Computed values

Q: What does ωB97M-V//ωB97X-D3(BJ) give for the complex of Al(CH3)2I with SiH3I formed when AlH(CH3)2 and SiH2I2 exchange ligands in the gas phase (spin singlet) (remark: not checked against measurements)?
A: The enthalpy at 298 K relative to the separated reactants is -117.9 kJ/mol.

Q: What does r2SCAN+rVV10 give for Lu-doped monoclinic ZrO2 (P21/c) with Lu on 6.25% of cation sites and charge-compensating vacancies on 1.56% of O sites (on a (001) polar-phase template at -2% epitaxial strain, in its own energetically favored orientation, one Zr30Lu2O63 quasirandom configuration)?
A: The effective coordination number of Lu is 6.2, the mean bond length of Lu is 2.186 Å, the effective coordination number of Zr is 6.6, the mean bond length of Zr is 2.121 Å, the effective coordination number of O is 3.4 and the mean bond length of O is 2.124 Å.

Q: What does PBEsol (partly with r2SCAN force constants) + T-matrix and Boltzmann transport give for Sn at the Si position (Sn(Si)) in 4H-carborundum (4H, Si(h) site, neutral defects at 1×10²⁰ cm⁻³, directionally averaged) (remark: the same calculation in r2SCAN missed its lab check; from a small supercell, whose images affect the defect strongly)?
A: The reduction of the lattice thermal conductivity at 300 K is 63 % and the added thermal resistivity at 300 K is 4.0 m K/kW.

Task: estimate the HSE06 result for Mg-substituted wurtzite BeO (16.7% cation-site substitution) (σ = 0, monodomain, single SQS configuration, Be40Mg8O48) (remark: not checked against measurements).
Answer: piezoelectric constant d33 3.6 pm/V, piezoelectric constant d31 -1.6 pm/V, piezoelectric constant d15 -1.1 pm/V and piezoelectric constant d33,f of a clamped film (along c) 2.60 pm/V